Simulation summary

Within r2SCAN+rVV10, HfAg₂Te₃ in C2/m, monoclinic is found to have a C46 of 0.8 GPa. ScZrGa in P63/mmc was studied in r2SCAN, where its C11 equals 155 GPa, its C12 equals 87.1 GPa, its C13 equals 45.8 GPa, its C33 equals 155 GPa and its C44 equals 60.8 GPa. Within r2SCAN, IrTi₆N in P-1, triclinic is found to have a C44 of 97.3 GPa, a C55 of 80.9 GPa, a C66 of 57.5 GPa, a C14 of 0.5 GPa, a C15 of 10.6 GPa and a C16 of 14.0 GPa. Bi₃Zr₅N in P6₃/mcm, hexagonal was studied in r2SCAN, where its C11 equals 169 GPa, its C12 equals 87.3 GPa, its C13 equals 70.8 GPa, its C33 equals 186 GPa and its C44 equals 51.4 GPa. Within r2SCAN, Mn₂GdGe₂ in I4/mmm, tetragonal is found to have a C11 of 149 GPa, a C12 of 42.7 GPa, a C13 of 51.2 GPa, a C33 of 152 GPa, a C44 of 52.4 GPa and a C66 of 54.5 GPa. W5MoAl2 in P-4m2 was studied in r2SCAN, where its C11 equals 530 GPa, its C12 equals 125 GPa, its C13 equals 134 GPa, its C33 equals 513 GPa, its C44 equals 127 GPa and its C66 equals 123 GPa. Hf4N5 in I4/m was studied in r2SCAN, where its C11 equals 415 GPa, its C12 equals 67.2 GPa, its C13 equals 160 GPa, its C33 equals 476 GPa, its C44 equals 144 GPa and its C66 equals 163 GPa. SnTiO₄ in I4₁md, tetragonal was studied in r2SCAN, where its C11 equals 442 GPa, its C12 equals 13.8 GPa, its C13 equals 160 GPa, its C33 equals 450 GPa, its C44 equals 108 GPa and its C66 equals 40.5 GPa.